crystal & symmetry & case & theory & remark & formation energy [eV per atom] \\
\hline
ordered Cs$_{0.5}$Rb$_{0.5}$O & #47 & superlattice with a 2 + 2 repeat & DFT (PBEsol) & - & -1.11 \\
ordered Hf$_{1.5}$Zr$_{1.5}$O & #150 & superlattice with a 1 + 1 repeat & revTPSS & doubtful: it includes the strain energy of another functional's geometry & -1.44 \\
MgCdHg2Te4 & Pm & 1 + 1 superlattice & DFT (PBEsol) & - & -0.34 \\
fergusonite TaLuO$_{4}$ & #15 & - & SevenNet-0 (machine-learned potential) & - & -3.32 \\